Computed values

HSE06 on r2SCAN geometries gives an O atom (bonded to 2 In and 1 Ga; 3.02 Å from the defect) at an O vacancy holding one H (charge +1; as H on metal; the missing O was bonded to 2 In and 2 Zn; nearest metals Zn at 1.8 Å, In at 2.1 Å, In at 2.5 Å, Zn at 2.6 Å and In at 3.1 Å) in amorphous In-Ga-Zn oxide (In:Ga:Zn = 3:1:2) (remark: such values missed their lab check; a learned potential made the glass) a ¹⁷O quadrupole coupling C_Q (eQV_zz/h) of 4.80 MHz.